nitrogen substituting for oxygen near the interface of amorphous Al2O3 on amorphous In3GaZn2O8, site with 1 Ga, 1 In and 2 Zn neighbors in amorphous In3GaZn2O8, 6.9 Å away from interface 1 by HISS (remark: one site in one model; a metastable level in HSE06; includes a wider rearrangement of the stack; not converged with the cell's size; its depth differs with its charge; the same calculation in HSE06 missed its lab check) => transition level above valence band of amorphous In3GaZn2O8 (+5/+4) 2.09 eV, transition level above valence band of amorphous In3GaZn2O8 (+4/+3) 1.99 eV
oxygen vacancy with incorporated nitrogen near the interface between amorphous HfO2 and the amorphous In3GaZn2O8 beneath it, at a depth of 0.5 Å in amorphous In3GaZn2O8 from interface 1 by DFT-r2SCAN (remark: one site in one model; a metastable level in HSE06; the glass itself may hold the carrier; the passivant doesn't stay bonded at the defect; the defect moves or rebonds away from this site; includes a wider rearrangement of the stack; its depth differs with its charge; the same calculation in HSE06 missed its lab check) => transition level above valence band of amorphous In3GaZn2O8 (+4/+3) 0.45 eV